- low-cristobalite SiO2(101) carrying 4.9 single (Q³) SiOH groups per 100 Å², reaction O-H* + SiMe3(NHSiMe3) + MeNH2 → O-SiMe3* + SiMe3(NH2) + MeNH2 (first ligand exchange), 1.63 nm² supercell: r2SCAN+rVV10 (remark: the saddle covers only a later part of the step) ZPE correction to the activation energy relative to the adsorbed state 0.03 eV, vibrational zero-point contribution to the saddle-point energy relative to the reactants at infinite separation 0.06 eV
- LaF3(0001), ligand transfer F* + SiFCl3 → Cl* + SiF2Cl2, which hands Cl to a top La atom (originally bonded to 9 F), 1.33 nm² surface cell: r2SCAN+rVV10 (remark: other bonds change too) ZPE correction to the activation energy from the adsorbed state -0.01 eV, difference in zero-point vibrational energy between the transition state and the separated reactants 0.03 eV, zero-point correction to the adsorption energy before reaction 0.03 eV, zero-point contribution to the reaction energy with reactants and products both at infinite separation 0.02 eV
- F-terminated α-Al2O3(0001) (10.2 F/nm²), ligand transfer F* + AlCl(CH3)2 → CH3* + AlFCl(CH3), which hands CH3 to a top Al atom (originally bonded to 2 O and 2 F; already with 2 CH3 in place of as many F), 1.37 nm² surface cell: r2SCAN+rVV10 (remark: the starting surface has a lower form) ZPE correction to the activation energy from the adsorbed state 0.02 eV, difference in zero-point vibrational energy between the transition state and the separated reactants 0.05 eV, zero-point correction to the adsorption energy before reaction 0.03 eV
- (110) surface of diamond covered with hydrogen except at the reaction site, reaction C2H2(g) → C2H2* (addition to dangling bonds; one C atom bonds to each site) at two top atoms that face each other across a trough (bare C and bare C), 1.07 nm² surface cell: r2SCAN+rVV10 ZPE correction to the activation barrier, relative to the adsorbed state -0.02 eV, change in the transition-state energy on including ZPE, versus separated reactants 0.00 eV, zero-point energy correction to the adsorption energy before reaction 0.01 eV, ZPE correction to the reaction energy, separated reactants → product 0.24 eV
- uncovered W(110) surface, reaction Me* + H* → CH4 (ligand's removal by adsorbed hydrogen; following CH4 → Me* + H*), 1.13 nm² surface cell: r2SCAN+rVV10 zero-point-energy correction to E_a (intermediate as reference) 0.00 eV, zero-point energy correction to the reaction energy to the separated products 0.11 eV
- Si(100)-(2×1), with one H on each dimer atom, etch step (*Si)2(*SiH)Si• + C2F6(g) → (*Si)2(*SiH)SiF + CF3(CF2)(g) (the dangling bond taking F from C2F6), 1.18 nm² cell: r2SCAN+rVV10 zero-point energy correction to the barrier relative to the adsorbed reactant -0.08 eV, transition-state ZPVE relative to that of the separated reactants -0.06 eV, ZPE correction to the reactant adsorption energy 0.02 eV, ZPE contribution to the overall reaction energy (reactants and products both separated) -0.05 eV
- otherwise H-covered Ge(001)-2×1, reaction AsH2* + H* → AsH* + H2(g) (elimination from an adsorbed fragment; the group's H leaves with the other site's H) at the two atoms of one dimer (Ge-AsH2 and Ge-H), 2.56 nm² cell: r2SCAN+rVV10 zero-point correction to the activation barrier -0.09 eV
- non-crystalline HfOF2, ligand transfer F* + SiHCl(CH3)2 → Cl* + SiHF(CH3)2, which hands Cl to a top Hf atom (originally bonded to 6 F), 1.39 nm² surface cell: r2SCAN+rVV10 (remark: one site of one small amorphous model) ZPE correction to the activation energy from the adsorbed state 0.00 eV, difference in zero-point vibrational energy between the transition state and the separated reactants 0.04 eV, zero-point correction to the adsorption energy before reaction 0.04 eV, zero-point contribution to the reaction energy with reactants and products both at infinite separation 0.00 eV
- hydrogen-covered germanium (001) 2×1 surface, reaction GeH4(g) + H* → GeH3* + H2(g) (exchange with a surface group; the molecule's Ge atom gives one of its own H atoms to the leaving group, and takes the surface's) at a surface Sn atom next to Ge, 2.56 nm² surface cell: r2SCAN+rVV10 ZPE correction to the activation barrier, relative to the adsorbed state -0.12 eV, change in the transition-state energy on including ZPE, versus separated reactants -0.09 eV, zero-point energy correction to the adsorption energy before reaction 0.03 eV
- pristine (010) facet of β-phase Ga2O3, etch step *Ga + *OH + HF(g) → *Ga-F + H2O(g) (HF turning OH into H2O; once the site has reacted with 1 HF), 1.37 nm² surface cell: r2SCAN+rVV10 (remark: the surface is metastable, as it has a lower form) zero-point energy correction to the barrier relative to the adsorbed reactant -0.02 eV, transition-state ZPVE relative to that of the separated reactants 0.06 eV, ZPE correction to the reactant adsorption energy 0.08 eV, ZPE contribution to the overall reaction energy (reactants and products both separated) -0.02 eV
- NH2/OH/NH-terminated a-Si2N2O (1.7, 3.4 and 3.4 groups/nm², respectively), etch step (*N)(*O)2Si(OH) + H2O(g) → (*N)(*O)Si(OH)2 + *OH (H2O breaking the Si-O back bond, with a neighbouring group of the surface as the proton's relay), at the silicon atom originally bound to oxygen at 1.62, 1.63 and 1.63 Å and to nitrogen at 1.71 Å, with the 1.63 Å bond being cleaved, 1.18 nm² slab model: r2SCAN+rVV10 (remark: one patch of a glass that a learned potential made; one site of one small amorphous model; the surface is metastable, as it has a lower form) zero-point energy correction to the barrier relative to the adsorbed reactant -0.03 eV, transition-state ZPVE relative to that of the separated reactants 0.10 eV, ZPE correction to the reactant adsorption energy 0.13 eV
- α-AlF3(01-12) at its sixfold site, ligand transfer F* + Al(C2H5)3 → C2H5* + AlF(C2H5)2, which hands C2H5 to a top Al atom (originally bonded to 6 F), 1.92 nm² cell: r2SCAN+rVV10 ZPE correction to the activation energy from the adsorbed state -0.03 eV, difference in zero-point vibrational energy between the transition state and the separated reactants 0.00 eV, zero-point correction to the adsorption energy before reaction 0.03 eV
- otherwise clean Si0.5Ge0.5(001)-(2×1) coherently strained to Si (−2.0% strain), reaction NH* → N* + H* (decomposition of an adsorbed fragment; the group's H moves to a surface Ge atom that is bonded to its site) bridging neighbouring atoms of two dimers in one row (Si and Si), 2.36 nm² surface cell: r2SCAN+rVV10 (remark: one random arrangement of the alloy; the surface rearranged as it relaxed) zero-point correction to the activation barrier -0.17 eV, zero-point energy correction to the reaction energy -0.09 eV
- bare AlAs(110), reaction NH3(g) → NH2* + H* (dissociative adsorption; NH2 goes to the Al atom and H to the As atom) at two bonded surface atoms (bare Al and bare As), 1.36 nm² supercell: r2SCAN+rVV10 ZPE correction to the activation energy relative to the adsorbed state -0.23 eV, vibrational zero-point contribution to the saddle-point energy relative to the reactants at infinite separation -0.10 eV, zero-point energy correction to the adsorption energy before reaction 0.13 eV, ZPE correction to the reaction energy, separated reactants to product -0.07 eV
- clean GaAs(110), reaction Mg(C5H5)2(g) → MgC5H5* + C5H5* (dissociative adsorption; MgC5H5 goes to the Ga atom and C5H5 to the As atom) at two top atoms that face each other across a trough (bare Ga and bare As), 1.35 nm² cell: r2SCAN+rVV10 zero-point-energy correction to E_a (intermediate as reference) -0.02 eV, change in the transition-state energy on including ZPE, versus separated reactants -0.02 eV, zero-point energy correction to the adsorption energy before reaction 0.00 eV, ZPE correction to the reaction energy, separated reactants → product -0.01 eV
- uncovered Pt(111) surface, reaction OMe* → O* + CH3* (ligand's decomposition on a metal; following MeOH → OMe* + H), 1.07 nm² surface cell: r2SCAN+rVV10 (remark: its electronic state is in doubt) zero-point correction to the activation barrier -0.10 eV, zero-point energy correction to the reaction energy -0.06 eV